{"formula": "c-elemental silicon", "case": "Nb on a lattice site (Nb_Si), charge 0, spin 1/2, about D2d symmetry, nucleus: Nb with 4 Si at 2.51 to 2.52 Å, part of the defect and with the most spin", "xc": "DD-PBE0 on HSE06 geometries", "remark": "transition-metal guests' couplings missed their lab check; the orbital term is left out, and may be large", "anisotropic hyperfine constant b of ⁹³Nb (A∥ = a + 2b) [MHz]": -59.0}